Computed values

amorphous InGaZnO4 of low density (5.53 g/cm³), Zn atom (bonded to 4 O; 3.16 Å from the defect) at an O vacancy holding one H (charge -1; as H on metal; the missing O was bonded to 2 In and 1 Ga; nearest metals In at 1.9 Å, Ga at 1.9 Å, In at 2.1 Å, Zn at 3.9 Å and Zn at 3.9 Å) | r²SCAN (remark: not checked against measurements; a learned potential made the glass; metals trap two of the electrons, and in HSE06 such forms are almost never as stable as charge +1; without the cell's charged background, about 0.2 eV higher per unit of positive charge; with the core hole its sign may differ) | initial-state Zn 1s binding-energy shift (relative to its element's mean in the defect-free film) -0.46 eV | initial-state Zn 1s binding-energy shift (relative to the same atom without the defect) -0.14 eV